Computed values

1. YSn2N3 (P-3m1): PET-OMat-S (machine-learned potential) G_VRH 40.86 GPa, VRH Young's modulus 111.2 GPa, elastic modulus C11 219.8 GPa, elastic modulus C12 102.7 GPa, elastic modulus C13 82.18 GPa, elastic modulus C33 222.1 GPa
2. Lu2TaNbO8 (P2): PBEsol (remark: doubtful: two programs disagree under PBEsol) calculated bandgap 3.55 eV
3. Cs2CuCl (Cmcm): r2SCAN calculated bandgap 0.00 eV
4. Cs2TeF4Br2 (I4/mmm): HSE06 elastic modulus C44 2.19 GPa, highest Γ-point phonon frequency of the simulation cell 484.9 cm^-1, isotropic Poisson ratio (VRH) 0.364, speed of sound (longitudinal, polycrystalline) 2.096 km s⁻¹, polycrystalline shear wave velocity 0.970 km s⁻¹, elastic-constant Debye temperature TD 101.8 K